First-principles data

formula, system, theory, remark, -3/-4 CTL referenced to the 4H-SiC VBM [eV], -3/-4 ionization level below the CBM of 4H-SiC [eV], defect level (-3/-4) above EV of a-SiO2 [eV], energy from the -3/-4 transition level up to the amorphous SiO2 CBM [eV]
a Si vacancy near the interface of SiO2 on the polar faces of 4H-SiC (model 3), "5.8 Å into the 4H-SiC from interface 1, the Si face, (0001), of 4H-SiC against SiO2, at a site bonded to 4 C", HSE, one site in one model; one charge is only metastable; this method missed its lab check, 3.48, -0.34, 5.92, 1.55